[DFT (PBEsol)] Ta4SrBaO12 [P2/m, no. 10] (remark: doubtful: the cell and its end members may not have kept one structure): mixing enthalpy with respect to Pbam BaTa2O6 and Pbam SrTa2O6 = 3.640 meV per atom